DFT results

Formula & Space group & Case & Theory & Remark & E$_{vac}$ − E$_{F}$ [eV] & observed \\
\hline
Ta6WC7 & C2/m & (001) surface, 13.9 Å film & WC & - & 3.73 & - \\
Nb$_{2}$HfSi$_{2}$ & No. 127 & (100) slab, 10.2 Å film & DFT (PBEsol) & - & 4.21 & - \\
IrPt3 & P4/nmm & (100) surface, 6.9 Å film & HSEsol & - & 5.10 & - \\
AlCo$_{6}$Fe$_{5}$ & No. 71 & (001) slab, 6.0 Å film & r2SCAN meta-GGA & - & 4.94 & - \\
ZnPtSr & No. 187 & (11-20) slab, 10.8 Å film & DFT (PBEsol) & - & 3.24 & - \\
Bi$_{2}$NiO$_{6}$ & No. 136 & (001) slab, 14.7 Å film & DFT-LDA & - & 5.35 & - \\
Zn$_{3}$Pt & No. 139 & (100) slab, 9.3 Å film & v2-sregTM & - & 4.52 & - \\
Cu$_{3}$Ni$_{4}$Ti & No. 139 & (100) slab, 7.3 Å film & DFT (PBEsol) & - & 4.64 & - \\
UIr2Ge2 & P4/nmm & (100) surface, 8.3 Å film & HSE06 hybrid DFT & not the ground state; doubtful & 4.39 & - \\
TiHg & P4/mmm & (110) surface, 12.7 Å film & HSE06 hybrid DFT & - & 3.98 & - \\
Pd$_{3}$CrTi$_{4}$ & No. 123 & (110) slab, 4.1 Å film & r2SCAN meta-GGA & doubtful & 4.07 & - \\
Pd$_{3}$AsSe & No. 12 & (001) slab, 12.8 Å film & r2SCAN meta-GGA & - & 4.98 & - \\
Ni$_{2}$Mo & No. 63 & (001) slab, 8.3 Å film & r2SCAN meta-GGA & - & 4.99 & - \\
Pt & Fm-3m & (311) surface, 4.7 Å film & r²SCAN+SOC & - & 5.79 & Pt (Fm-3m): work function = 5.6 eV (approximate value) \\
MnSb2 & Pa-3 & (001) surface, 12.9 Å film & r2SCAN meta-GGA & doubtful & 4.19 & - \\
MgNb2S4 & Pnnm & (001) surface, 6.7 Å film & DFT-LDA & - & 4.46 & - \\